Computed values

formula; system; method; remark; result
gallium zinc oxide (amorphous, 1 Ga per 5 Zn); "Zn atom (neighbours O at 1.95, 1.97, 1.99 and 2.02 Å; nearest metal Zn at 2.90 Å; 2.44 Å from the defect) at interstitial H (charge +1; as a hydroxyl; nearest metals Zn at 2.4 Å, Zn at 2.6 Å, Zn at 3.1 Å, Ga at 3.1 Å and Zn at 3.1 Å)"; LAK ΔSCF on r²SCAN geometries; "not checked against measurements; a learned potential made the glass; without the cell's charged background, about 0.2 eV higher per unit of positive charge"; zinc 2p core-level binding energy minus its mean value in the film without defects 0.28 eV
indium zinc oxide (amorphous, 1 In per 5 Zn); "Zn atom (neighbours O at 1.89, 1.90, 1.91 and 2.26 Å; nearest metal Zn at 2.89 Å; 2.17 Å from the defect) at interstitial H (charge +1; as a hydroxyl; nearest metals Zn at 2.2 Å, Zn at 2.4 Å, Zn at 2.4 Å, Zn at 2.7 Å and In at 2.7 Å)"; HSE06 ΔSCF on r²SCAN geometries; "not checked against measurements; a learned potential made the glass; includes a lasting rearrangement of the glass; without the cell's charged background, about 0.2 eV higher per unit of positive charge"; zinc 2p core-level binding energy minus its mean value in the film without defects 0.41 eV
a-InGaZnO (In:Ga:Zn = 3:1:1); "Zn atom (neighbours O at 1.89, 1.93 and 1.96 Å; nearest metal Ga at 3.12 Å), quenched structure 8, no defects"; LAK ΔSCF on r²SCAN geometries; "not checked against measurements; a learned potential made the glass"; zinc 2p core-level binding energy minus its mean value in the film without defects 0.80 eV
zinc-blende ZnSe; zinc-site vacancy neighboring a selenium-site vacancy, charge 0, atom: Zn with 4 Se at 2.40 to 2.49 Å, 3.9 Å from the defect; r²SCAN ΔSCF; such values missed their lab check, which had only other elements; "Zn 2p XPS chemical shift relative to the defect-free host -0.33 eV; initial-state component of the zinc 2p XPS chemical shift, referenced to the defect-free host -0.34 eV; final-state contribution to the Zn 2p core-level shift relative to the perfect crystal 0.01 eV"
bixbyite diindium trioxide; zinc-for-indium substitution neighboring an aluminum-for-indium substitution, charge -1, on the In site with 6 O at 2.18 Å and the In site with 6 O at 2.13 to 2.23 Å, atom: Zn with 6 O at 2.06 to 2.35 Å, part of the defect; r²SCAN ΔSCF; such values missed their lab check, which had only other elements; "Zn 2p BE shift referenced to the zinc-on-indium defect with charge -1 0.14 eV; initial-state Zn 2p binding-energy shift with respect to the Zn_In defect with charge -1 0.16 eV; Zn 2p XPS shift due to final-state effects (referenced to zinc substituting for indium in the -1 charge state) -0.02 eV"
Al2O3 on In3GaZn2O8 (both amorphous); "Zn atom (bonded to 3 O at 1.84 to 2.02 Å; 3.5 Å from the defect's centre; 0.3 Å into the amorphous In3GaZn2O8 from the interface) at an In vacancy with added 2 H (charge -1; 2.0 Å into the amorphous In3GaZn2O8 from the interface) in a stack"; PBEsol ΔSCF on HSE06 geometries; "atoms' shifts narrowly missed their lab check; one small model of the interface"; "Zn 2p core-level shift relative to the same atom in the defect-free structure -0.17 eV; initial-state Zn 2p binding energy shift relative to the same atom in the defect-free structure -0.20 eV; screening part of the defect-induced Zn 2p core-level shift (same atom, with vs. without the defect) 0.03 eV"
HfO2 on InGaZn4O7 (both amorphous); "Zn atom (bonded to 3 O at 1.94 to 2.10 Å and 1 Zn at 2.61 Å; 1.7 Å from the defect's centre; 2.6 Å into the amorphous InGaZn4O7 from the interface) at an O vacancy (charge 0; 2.7 Å into the amorphous InGaZn4O7 from the interface) in a stack"; HSE06 ΔSCF; "atoms' shifts narrowly missed their lab check; one small model of the interface"; Zn 2p binding energy shift relative to the average inside the defect-free amorphous InGaZn4O7 -0.11 eV
amorphous Al2O3 on amorphous InGaZn4O7; "Zn atom (bonded to 1 N at 1.90 Å and 3 O at 1.96 to 2.18 Å; bonded to the added N; 0.1 Å into the amorphous Al2O3 from the interface) at an O vacancy with 2 N in place of 2 O beside it (charge 0; 0.7 Å into the amorphous Al2O3 from the interface) in a stack"; PBEsol ΔSCF on HSE06 geometries; "atoms' shifts narrowly missed their lab check; one small model of the interface; includes a wider rearrangement of the stack; atoms move off their sites"; "Zn 2p core-level shift relative to the same atom in the defect-free structure 0.21 eV; initial-state Zn 2p binding energy shift relative to the same atom in the defect-free structure 0.59 eV; screening part of the defect-induced Zn 2p core-level shift (same atom, with vs. without the defect) -0.38 eV"